TaW2Mo2N5 in P3m1, neutral W vacancy (site 1 of 2), 40-atom cell, from the pure elements
functional: PET-OMat-S (machine-learned potential)
E_f: -1.3 eV

Zn4GeSiO8 in I-4, neutral oxygen self-interstitial (O_{i}), pure-element reservoirs, 42-atom supercell
functional: DFT-LDA
remark: doubtful: it includes the strain energy of another functional's geometry
E_f: 1.0 eV

Hg2SO4 in P2/c, neutral Hg vacancy, 28-atom cell, from the pure elements
functional: SevenNet-0+D3(BJ) (machine-learned potential)
E_f: 1.7 eV

CoSb3 in Im-3, neutral Co vacancy, 32-atom cell, Sb-rich
functional: r²SCAN
E_f: 1.8 eV

CsLaZnTe3 in Cmcm, neutral vacant cesium site (Va_{Cs}), pure-element reservoirs, 36-atom supercell
functional: r²SCAN
remark: doubtful: it includes the strain energy of another functional's geometry
E_f: 3.6 eV

InGaAl2O6 in R3, neutral vacant aluminum site (Va_{Al}) (site 2 of 2), pure-element reservoirs, 40-atom supercell
functional: GGA-PBE
remark: doubtful: it includes the strain energy of another functional's geometry
E_f: 11.4 eV

Ti2InN MAX phase, neutral indium on the titanium site (In_{Ti}), pure-element reservoirs, 32-atom supercell
functional: GGA-PBE
remark: doubtful: it includes the strain energy of another functional's geometry
E_f: 4.5 eV

TeO2 in P43212, neutral O vacancy, 24-atom cell, Te-rich
functional: SevenNet-l3i5 (machine-learned potential)
E_f: 1.0 eV

ordered GaP0.2As0.8 in Cm, neutral vacant gallium site (Va_{Ga}) (site 2 of 5), pure-element reservoirs, 30-atom supercell
functional: GGA-PBEsol
remark: doubtful
E_f: 3.0 eV

Cu3Al4 in C2/m, neutral aluminum on the copper site (Al_{Cu}) (next to 7 Al and 5 Cu), 35-site supercell, μ_Al at the Al-rich limit
functional: r²SCAN
remark: doubtful: it includes the strain energy of another functional's geometry
E_f: 0.2 eV

Sr2RuNbO6 in I4/m, neutral niobium on the strontium site (Nb_{Sr}), pure-element reservoirs, 30-atom supercell
functional: SevenNet-0 (machine-learned potential)
E_f: 3.3 eV

Lu2IrAgBi2 in R3m, neutral lutetium on the silver site (Lu_{Ag}), pure-element reservoirs, 24-atom supercell
functional: PET-OMat-S (machine-learned potential)
E_f: 2.2 eV

C15 ZrFe2 in Fd-3m, neutral Zr-on-Fe antisite, 24-atom cell, Zr-rich
functional: MACE-MPA-0 (machine-learned potential)
E_f: 1.2 eV

GeSi4C in Imm2, neutral hydrogen interstitial (H_{i}), pure-element reservoirs, 30-atom supercell
functional: SevenNet-l3i5 (machine-learned potential)
remark: doubtful: it relaxed to a cell whose proportions differ from the given one's by over 8%
E_f: 0.0 eV

ordered In0.25Al0.75N in Cm, neutral vacant aluminum site (Va_{Al}) (site 1 of 3), pure-element reservoirs, 32-atom supercell
functional: PET-OMat-S+D3(BJ) (machine-learned potential)
E_f: 8.9 eV

Ga2NP in P3m1, neutral vacant nitrogen site (Va_{N}) (site 1 of 3), pure-element reservoirs, 36-atom supercell
functional: GGA-PBEsol
E_f: 2.9 eV

TiPtSi in Pnma, neutral vacant titanium site (Va_{Ti}), pure-element reservoirs, 24-atom supercell
functional: GGA-PBE
remark: doubtful: it includes the strain energy of another functional's geometry
E_f: 3.1 eV

ordered AlP0.5As0.5 in P-4m2, neutral hydrogen interstitial (H_{i}), pure-element reservoirs, 32-atom supercell
functional: GGA-PBE
remark: doubtful: it includes the strain energy of another functional's geometry
E_f: 2.1 eV

InAl2As3 in P3m1, neutral lithium interstitial (Li_{i}), pure-element reservoirs, 24-atom supercell
functional: PBE+D3(BJ)
remark: doubtful: it includes the strain energy of another functional's geometry
E_f: 0.1 eV

LaH2F in P6/mmm, neutral F vacancy, 32-atom cell, from the pure elements
functional: r²SCAN
E_f: 6.7 eV

CuRh2S4 in I41/amd, neutral sulfur self-interstitial (S_{i}), pure-element reservoirs, 28-atom supercell
functional: PET-OMAD-S (machine-learned potential)
E_f: 1.8 eV

ordered Ga0.5Al1.5O3 in R3, neutral gallium on the aluminum site (Ga_{Al}) (site 2 of 3), pure-element reservoirs, 70-atom supercell
functional: PET-OMat-S+D3(BJ) (machine-learned potential)
E_f: 3.1 eV

ordered In0.375Ga0.625N in P3m1, neutral vacant gallium site (Va_{Ga}) (site 1 of 5), pure-element reservoirs, 48-atom supercell
functional: r²SCAN
E_f: 6.9 eV

W3VS8 in Pmm2, neutral tungsten self-interstitial (W_{i}), pure-element reservoirs, 24-atom supercell
functional: r²SCAN
remark: doubtful: it includes the strain energy of another functional's geometry
E_f: 1.8 eV

In2GaAlO6 in R3, neutral vacant gallium site (Va_{Ga}), pure-element reservoirs, 40-atom supercell
functional: AM05
remark: doubtful: it includes the strain energy of another functional's geometry
E_f: 9.0 eV

H4CdZnO4 in P2/m, neutral vacant oxygen site (Va_{O}) (1-fold site), pure-element reservoirs, 30-atom supercell
functional: rev-vdW-DF2
E_f: 3.4 eV

Ge3Si3N8 in P-6, neutral Si-on-Ge antisite, 28-atom cell, from the pure elements
functional: PW91
remark: doubtful: it includes the strain energy of another functional's geometry
E_f: -2.5 eV

ordered ZrAs1.5P0.5 in Pm, neutral vacant phosphorus site (Va_{P}) (7-fold site), pure-element reservoirs, 24-atom supercell
functional: GGA-PBE
E_f: 2.5 eV

ZrPtSe3Te in P3m1, neutral zirconium self-interstitial (Zr_{i}), pure-element reservoirs, 24-atom supercell
functional: r²SCAN+D3(BJ)
E_f: -1.5 eV

HfSnS3Se in P3m1, neutral selenium on the tin site (Se_{Sn}), pure-element reservoirs, 24-atom supercell
functional: optB86b-vdW
remark: doubtful: it includes the strain energy of another functional's geometry
E_f: 2.2 eV

ordered Si0.5Ge0.5 in P3m1, neutral hydrogen interstitial (H_{i}), 32-site supercell, μ_Ge at the Ge-rich limit
functional: GGA-PBE
remark: doubtful: it includes the strain energy of another functional's geometry
E_f: 1.6 eV

schiavinatoite (BNbO4), neutral vacant oxygen site (Va_{O}), pure-element reservoirs, 36-atom supercell
functional: DFT-LDA
remark: doubtful: it includes the strain energy of another functional's geometry
E_f: 5.9 eV